* Ag3 Sr2 Zn5 (Ibam, #72): r2SCAN average Bader volume of Sr 19.8 Å^3, average Bader volume of Ag 25.0 Å^3, average Bader volume of Zn 19.6 Å^3
* Mg2 N4 Sr1 W1 (Pmn21, #31): r2SCAN average QTAIM charge of Sr 1.51 e, average QTAIM charge of Mg 1.70 e, average QTAIM charge of W 2.43 e, average QTAIM charge of N -1.83 e
* Tm2Mn2O7 (Fd-3m): r2SCAN+U shifted to the HSE06 gap (remark: 4f levels left out) long-wavelength index of refraction 2.41, optical dielectric constant 5.79, refractive index at 589 nm 2.58, direct-transition absorption onset at α = 1 × 10⁴ cm⁻¹ 2.79 eV, computed onset energy in excess of the band gap E_g 0.05 eV, direct-transition absorption onset at α = 10 × 10⁴ cm⁻¹ 3.31 eV
* Cu1 O3 Ra2 (Immm, #71): r2SCAN+U magnetization M 0.00 μB/atom
* ordered K0.5Li0.5HgBr3 (R-3, #148): r2SCAN+rVV10 shifted to the HSE06 gap long-wavelength index of refraction 1.92, optical dielectric constant 3.67, refractive index at 589 nm 1.99, double refraction at long wavelengths 0.290, optical birefringence at 589 nm 0.351, Abbe number 15
* YAgZn2 (Fm-3m): r2SCAN elastic stiffness C11 111 GPa, elastic stiffness C12 68.8 GPa, elastic stiffness C44 38.2 GPa
* L12 Ni3Pd: r2SCAN shortest Ni–Ni distance 2.55 Å, Ni–Pd nearest-neighbor distance 2.55 Å
* Mg1 Ti2 V1 (P4/mmm, #123): r2SCAN mean V spin moment together with the spin it induces in its surroundings 1.14 μ_B
* Am2 Ba3 O7 (I4/mmm, #139): HSE06 computed VBM–CBM gap 0.67 eV
* Ir1 Ni1 Sn4 (P4/mmm, #123): r2SCAN electric field gradient V_zz at Ni -0.83 ×10²¹ V/m², quadrupole asymmetry parameter for nickel 0.00, Ni quadrupolar coupling constant C_Q (absolute value) 3.26 MHz, highest zero-field quadrupole resonance frequency of the Ni nuclei 1.63 MHz, electric field gradient V_zz at Sn 3.92 ×10²¹ V/m², quadrupole asymmetry parameter for tin 0.94
* Cd2 F9 Rb3 Zn1 (P-3m1, #164): r2SCAN shifted to the HSE06 gap direct-transition absorption onset at α = 1 × 10⁴ cm⁻¹ 7.23 eV, computed onset energy in excess of the band gap E_g 1.71 eV, direct-transition absorption onset at α = 10 × 10⁴ cm⁻¹ 7.56 eV, direct absorption coefficient at 589 nm 0.00 per μm, photovoltaic efficiency limit of a 0.5 μm film from direct optical transitions 0.0 %
* PbPuF6 (R-3m): r2SCAN+U formation energy relative to the convex hull 79 meV per atom, density ρ 4.79 g cm⁻³
* Al1 C2 Hf4 Sb1 (P-6m2, #187): r2SCAN bulk elastic modulus 146 GPa
* Sr4Cu3In (Pmm2): r2SCAN Sr 4d contribution to N(E_F) in states per eV per Sr atom 0.70, Cu 3d contribution to N(E_F) in states per eV per Cu atom 0.065, In 5s contribution to N(E_F) in states per eV per In atom 0.027, In 5p contribution to N(E_F) in states per eV per In atom 1.04
* Mg4 Sr1 Zn1 (Pmma, #51): r2SCAN optical dielectric constant (real part, 633 nm) -20, imaginary part of the dielectric constant at a wavelength of 633 nm 21
* cubic yttrium hydride oxide (F-43m, #216): r2SCAN shifted to the HSE06 gap direct-transition absorption onset at α = 10 × 10⁴ cm⁻¹ 5.46 eV, direct absorption coefficient at 589 nm 0.00 per μm, photovoltaic efficiency limit of a 0.5 μm film from direct optical transitions 0.0 %
* Sc4P3 (I-43d): r2SCAN ħω_p (intraband, unscreened) 2.64 eV, lowest bulk plasmon energy 17.58 eV, solar absorptance at zero transmittance 53 %, fraction of daylight transmitted by a 10-nm-thick film 41 %, absorptive part ε_2 of the interband dielectric function averaged from 800 to 2500 nm 21
* KCeCu2F8 (I422): HSE06 computed VBM–CBM gap 1.91 eV
* Ge1 Mg2 Se4 (I-42m, #121): r2SCAN+rVV10 shear modulus 12.4 GPa, Young modulus 33.0 GPa, Poisson coefficient 0.33, density ρ 3.83 g cm⁻³, bulk modulus (K) 32.0 GPa, elastic anisotropy (universal index) 2.5
* Ca3 Cu2 Zn7 (R-3m, #166): r2SCAN number of electrons in occupied 3d states per Cu atom 9.8, normalized first moment of the occupied Cu 3d projected density of states about E_F -3.08 eV, number of electrons in occupied 3d states per Zn atom 10, normalized first moment of the occupied Zn 3d projected density of states about E_F -7.40 eV
* Au7 Ba2 Sb1 (P-4m2, #115): r2SCAN ΔE_f -0.53 eV atom⁻¹
* potassium dibromotetranitroplatinate(IV) (P21/c, #14): r2SCAN ΔE_f -0.72 eV atom⁻¹
* C10H8N2O2S2Sn (P-1): r2SCAN+rVV10 number of electrons in occupied 5p states per Sn atom 1.4, occupied Sn 5p band centre relative to the VBM -2.48 eV, number of electrons in occupied 2p states per C atom 2.6, occupied C 2p band centre relative to the VBM -5.34 eV, number of electrons in occupied 2p states per O atom 4.5, occupied O 2p band centre relative to the VBM -3.62 eV
* Ge2 Ir1 Rh1 Sr1 (P4/nmm, #129): r2SCAN elastic stiffness C11 171 GPa, elastic stiffness C12 111 GPa, elastic stiffness C13 107 GPa, elastic stiffness C33 166 GPa, elastic stiffness C44 50.2 GPa, elastic stiffness C66 48.1 GPa
* H1 Pb1 Y1 (P-6m2, #187): r2SCAN ε_2^inter(3 eV) 19, ε_2^inter(5 eV) 8.1
* Rb2GeF6 (P63mc): r2SCAN electron DOS effective mass 0.61 mₑ, conduction-band effective DOS at room temperature 1.2e+19 cm^-3, splitting between the lowest and second-lowest conduction bands 0.99 eV, effective mass (holes) 29 mₑ, hole density-of-states effective mass 30 mₑ, effective density of states in the valence band at room temperature 4.2e+21 cm^-3
* C2H8Br2N2Zn (Ima2, #46): r2SCAN+rVV10 shifted to the HSE06 gap direct-transition absorption onset at α = 1 × 10⁴ cm⁻¹ 5.71 eV, computed onset energy in excess of the band gap E_g 0.16 eV, direct-transition absorption onset at α = 10 × 10⁴ cm⁻¹ 6.13 eV, direct absorption coefficient at 589 nm 0.00 per μm, photovoltaic efficiency limit of a 0.5 μm film from direct optical transitions 0.0 %
* As2 Ir1 La1 Pd1 (P4/nmm, #129): r2SCAN computed band gap with SOC 0.00 eV
* CaIrO3 (Pnma): HSE06 electron effective mass 0.50 mₑ
* Au1 Ir2 Y4 (R-3m, #166): r2SCAN shear modulus 36.9 GPa, Young modulus 98.6 GPa, Poisson coefficient 0.34, density ρ 9.55 g cm⁻³, bulk modulus (K) 101 GPa, elastic anisotropy (universal index) 0.65
* C10H10Br2Cl4CoN2 (P-1): r2SCAN+rVV10 shifted to the HSE06 gap long-wavelength index of refraction 1.73, optical dielectric constant 3.01, refractive index at 589 nm 1.77, double refraction at long wavelengths 0.126, optical birefringence at 589 nm 0.137, Abbe number 31
* Au2 Na6 O1 (Fm-3m, #225): r2SCAN D(E_F) 0.24 per eV per atom